First-principles data

## Mg3Zn2S3Se2 (R3m), at 3 GPa
AM05 results
calculated band-gap energy: 2.2 eV

## CsAuF$_6$ (R$\bar{3}$, rhombohedral)
hybrid DFT (HSE06) results
calculated band-gap energy: 4.6 eV

## Ti2C (Pnnm), on the lattice of Sc2C
hybrid DFT (HSE06) results
calculated band-gap energy: 0.0 eV

## TaV$_2$SiC$_4$ (P3m1, trigonal), -2% equibiaxial strain in (10$\bar{1}$0)
hybrid DFT (HSE06) results
calculated band-gap energy: 0.0 eV